| crystal | space group | method | result |
|---|---|---|---|
| CaCe2Rb3Se6 | No. 12 | r2SCAN+rVV10 | mean Bader basin volume (Rb) 28.7 Å³; mean Bader basin volume (Ca) 14.3 Å³; mean Bader basin volume (Ce) 20.4 Å³; mean Bader basin volume (Se) 39.9 Å³ |
| CuPdSe4 | No. 12 | DFT-r2SCAN | nearest neighbours (Cu–Se) 2.38 Å; nearest neighbours (Pd–Se) 2.51 Å |